{"compound": "zirconium in a silica zeolite of merlinoite topology with 2 germanium atoms", "method": "PBE-D4", "energy released on binding H₂O [kJ/mol]": 77.2, "energy released on binding CH₃CN [kJ/mol]": 85.5, "calculated density [g/cm³]": 2.10, "maximum diameter of a sphere that can diffuse through [Å]": 2.1}
{"compound": "CAN-SiO₂ with 2 bridging CF₂ groups", "method": "r²SCAN-D4", "energy released on binding H₂O [kJ/mol]": 30.9, "calculated density [g/cm³]": 1.96}